Q: What does r2SCAN with half a core hole give for an O atom (neighbours Zn at 1.87 Å (which has 4 O), Zn at 1.87 Å (3 O), In at 2.05 Å (5 O); 2.54 Å from the defect) at an O vacancy (charge +2; the missing O was bonded to 1 In, 1 Ga and 1 Zn; nearest metals In at 2.1 Å, Zn at 2.2 Å, Ga at 2.4 Å, Zn at 2.9 Å and Zn at 3.0 Å) in amorphous InGaZnO4 (1 eV broadening, energy scale calibrated to ZnO's measured peak) (remark: such values missed their lab check; a learned potential made the glass)?
A: The onset of the O K-edge absorption (where the cross-section reaches 0.25 Mb) is 531.40 eV, the centroid of the O K-edge absorption (over 528 to 548 eV) is 538.92 eV, the peak energy of the O K-edge absorption (1st of 2 peaks) is 536.1 eV and the peak energy of the O K-edge absorption (2nd of 2 peaks) is 539.4 eV.